compound & symmetry & case & method & formation energy from the elements [eV/atom] & expt. \\
\hline
WO$_{2}$ & P4$_{2}$/mnm, #136 & - & r²SCAN+U & -1.99 & WO2 (P21/c): formation enthalpy = -589.5 kJ/mol (298.15 K) \\
U$_{2}$Co$_{2}$Al & Immm, #71 & - & DFT-r2SCAN & -0.15 & - \\
Ag$_{2}$GaAlO$_{4}$ & P2$_{1}$/m, #11 & - & DFT-r2SCAN & -1.80 & - \\
MoNi$_{3}$As$_{3}$ & Pbam, #55 & - & DFT-r2SCAN & -0.27 & - \\
InGe & F-43m, #216 & - & DFT-r2SCAN & 0.25 & - \\
Sr$_{2}$Zr$_{7}$O$_{16}$ & R-3, #148 & - & DFT-HSE06 & -3.54 & - \\
Sc2Sn & P63/mmc & - & DFT-r2SCAN & -0.64 & - \\
LaIrSi & P2$_{1}$3, #198 & - & DFT-r2SCAN & -1.10 & - \\
WMo2N6 & R-3m & - & DFT-r2SCAN & -0.28 & - \\
Ti$_{2}$FeRh$_{2}$Sn$_{2}$ & R3m, #160 & - & DFT-r2SCAN & -0.59 & - \\
Mn$_{2}$AlGe$_{2}$ & P4/mmm, #123 & - & DFT-r2SCAN & -0.11 & - \\
Ta$_{2}$Se$_{3}$ & P2$_{1}$/m, #11 & - & DFT-r2SCAN & -0.85 & - \\
Fe$_{18}$C$_{5}$ & P312, #149 & - & DFT-r2SCAN & 0.16 & - \\
CuGaMoO5 & P-1 & - & DFT-r2SCAN & -1.75 & - \\
Zr$_{8}$CoPd$_{8}$CuPb$_{8}$ & P-42m, #111 & - & DFT-r2SCAN & -0.52 & - \\
RbBeSb & I4/mmm & - & DFT-r2SCAN & -0.11 & - \\
Sc2O3 & Immm & - & DFT-r2SCAN & -3.78 & Sc2O3 (Ia-3): formation enthalpy = -1909.9 kJ/mol (298 K) \\
LiFeSeS & I2$_{1}$2$_{1}$2$_{1}$, #24 & - & r²SCAN+rVV10 & -0.85 & - \\
HfAl3Si & Cmcm & no spin & DFT-r2SCAN & -0.25 & - \\
Sm2YCuO5 & P21/m & - & DFT-r2SCAN & -3.20 & - \\
BaYFe$_{4}$Si$_{4}$ & P4/mmm, #123 & - & DFT-r2SCAN & -0.37 & - \\
Cs$_{2}$LiMgInSn$_{3}$ & C2/m, #12 & - & DFT-r2SCAN & -0.30 & - \\
Ca$_{3}$FeO$_{4}$ & Pmmm, #47 & - & DFT-r2SCAN & -2.72 & - \\
Tl$_{2}$Ba$_{2}$GeSe$_{5}$ & Immm, #71 & - & DFT-r2SCAN & -1.04 & - \\